Simulation summary

We ran r2SCAN, with independent particles on As4S3Sc8 [C2/m, no. 12] and found that its film's extinction coefficient k at 248 nm is 1.72 and its film's refractive index n at 248 nm is 2.20. When BaFeKNa2O18Si4Ti3 [P1, no. 1] is calculated with r2SCAN+U, the largest atomic moment is 3.91 μB, the magnetisation is 0.00 T and the lead of parallel spins over the best other order is -2 meV per magnetic atom.